[hybrid DFT (HSE06)] AgInCl4 [I-4] (remark: doubtful: it relaxed to a cell whose proportions differ from the given one's by over 8%): calculated lowest direct band-gap energy E_dir = 4.318 eV, directionally averaged hole effective mass (harmonic mean) = 3.312 m0, Hill shear modulus = 1.32 GPa, isotropic Young's modulus in the Voigt–Reuss–Hill (VRH) scheme = 3.34 GPa, C11 = 3.35 GPa, C12 = 0.88 GPa